Computed values

crystal	space group	system	method	DOS within ~0.4 eV of E_F [states/eV per atom]
Pt₃Se₄Te₂	R3, rhombohedral	As at the Te position (site 2 of 2), 1 in 8	rev-vdW-DF2	0.339